r2SCAN meta-GGA gives the (100) surface of Hf4GaSi (space group P4/mcc) a γ_surf of 2.36 J/m^2.
r2SCAN meta-GGA predicts that the (101) face of YCu₄Zn₈ (space group I4/mmm, #139) has a γ_surf of 1.31 J/m^2.
r2SCAN meta-GGA predicts that the (111) face of PbPdBr₆ (space group C2/c, #15) has a γ_surf of 0.12 J/m^2.
r2SCAN meta-GGA predicts that the (110) face of YNb₃O₉ (space group Pmc2₁, #26) has a γ_surf of 0.95 J/m^2.
r2SCAN meta-GGA gives the (233) surface of SnSi3O8 (space group Immm) a γ_surf of 1.05 J/m^2.
r2SCAN+rVV10 predicts that the (101) face of In₂TeS₂ (space group I4₁md, #109) (remark: may be polar) has a γ_surf of 0.58 J/m^2.
r2SCAN meta-GGA gives the (0001) surface of NaScTe2 (space group R-3m) a γ_surf of 0.43 J/m^2.
r2SCAN meta-GGA predicts that the (101) surface of AlGe3C3N (space group Pm) (remark: may be polar) has a γ_surf of 2.27 J/m^2.
r2SCAN meta-GGA gives the (010) face of Hf₃AlN (space group Cmcm, #63) a γ_surf of 2.24 J/m^2.
r2SCAN+rVV10 gives the (111) surface of double perovskite LiBa2ReO6 (space group Fm-3m) (remark: may be polar) a γ_surf of 1.02 J/m^2.
r2SCAN meta-GGA gives the (011) surface of Na3InF6 (space group P21/c) a γ_surf of 0.48 J/m^2.
r2SCAN meta-GGA gives the (310) face of Hf₃SiO₈ (space group P4̄3m, #215) a γ_surf of 1.65 J/m^2.
r2SCAN meta-GGA gives the (310) surface of Nb5SiB2 (space group I4/mcm) a γ_surf of 2.98 J/m^2.
r2SCAN meta-GGA predicts that the (112̄1) face of BaGe₄O₉ (space group P321, #150) has a γ_surf of 0.91 J/m^2.
r2SCAN meta-GGA predicts that the (101̄0) face of Tb₇NiI₁₂ (space group R3̄, #148) has a γ_surf of 0.14 J/m^2.
r2SCAN+rVV10 predicts that the (20-1) surface of AgGe3Te4 (space group Pm) has a γ_surf of 0.48 J/m^2.
r2SCAN+rVV10 predicts that the (101) surface of Ag2MgSiTe4 (space group I-42m) has a γ_surf of 0.41 J/m^2.
r2SCAN+rVV10 predicts that the (110) face of In₂AsP (space group I4̄2d, #122) has a γ_surf of 0.76 J/m^2.
r2SCAN meta-GGA gives the (001) surface of LaIr2Ge2 (space group P4/nmm) a γ_surf of 1.44 J/m^2.
r2SCAN+rVV10 gives the (010) face of ZnAuGaSe₃ (space group Cm, #8) a γ_surf of 0.33 J/m^2.
r2SCAN meta-GGA predicts that the (001) face of MgMnFe (space group Amm2, #38) has a γ_surf of 1.28 J/m^2.
r2SCAN+rVV10 gives the (010) face of BaCd (space group Cmcm, #63) a γ_surf of 0.42 J/m^2.
r2SCAN meta-GGA gives the (101) face of LiSr₃Ti₅Ta₃O₂₁ (space group Cmc2₁, #36) a γ_surf of 1.03 J/m^2.
r2SCAN meta-GGA gives the (112) face of scheelite-type SrMoO₄ (space group I4₁/a, #88) a γ_surf of 0.60 J/m^2.
r2SCAN+rVV10 predicts that the (010) face of Ca₃PbSe₄ (space group Pmmm, #47) has a γ_surf of 0.50 J/m^2.
r2SCAN meta-GGA predicts that the (100) surface of Cd4ZnO5 (space group Cmc21) has a γ_surf of 0.99 J/m^2.
r2SCAN meta-GGA predicts that the (001) surface of Y4TiN5 (space group I4/mmm) has a γ_surf of 0.99 J/m^2.
r2SCAN+rVV10 gives the (331̄) face of HgZn₂Te₃ (space group Cc, #9) a γ_surf of 0.37 J/m^2.
r2SCAN meta-GGA gives the (123̄2) face of RbLi₆NbO₆ (space group R3̄m, #166) a γ_surf of 0.78 J/m^2.
r2SCAN+rVV10 gives the (112̄0) face of Mg₂ZnP₂ (space group P3m1, #156) a γ_surf of 1.02 J/m^2.
r2SCAN meta-GGA gives the (102) face of CuZn₂GaTe₄ (space group I4̄2m, #121) a γ_surf of 0.36 J/m^2.
r2SCAN meta-GGA gives the (100) face of Nd₄Rh₂Hg₅ (space group P2/m, #10) a γ_surf of 0.74 J/m^2.